r²SCAN run on Au3BO3 [R-3c, rhombohedral] finished: modulus of rigidity (G) = 24 GPa, modulus of elasticity in tension = 65 GPa
r²SCAN run on CsZnAsSe4 [I-4, tetragonal] finished: formation energy = -0.64 eV atom⁻¹
r²SCAN run on Mn2Os2Al [I4/mmm, tetragonal] finished: volume per atom = 13.5 Å³/atom
r²SCAN run on ZrPdZn2 [Cmcm, orthorhombic] finished: calculated density = 8.30 g/cm^3, energy above the lowest-energy combination of other phases = 45 meV atom⁻¹, crystal binding energy relative to isolated atoms = 3.65 eV atom⁻¹, Fermi-level density of states = 0.74 per eV per atom
r²SCAN run on NdMn6Ge6 [P6/mmm, hexagonal] finished: formation energy = -0.24 eV atom⁻¹
r2SCAN+U run on BiCoF6 [P-1] finished: formation energy = -2.33 eV atom⁻¹
r²SCAN run on Mn3Fe2Ta2O12 [P1, triclinic] finished: net spin moment = 0.00 μ_B/atom
r²SCAN run on Ca3Fe2O5Br2 [Fmm2, orthorhombic] finished: maximum atomic magnetic moment μ_max = 3.60 Bohr magnetons, magnetization = 0.00 T, energy of the lowest non-ferromagnetic order relative to the ferromagnetic state = -370 meV per magnetic atom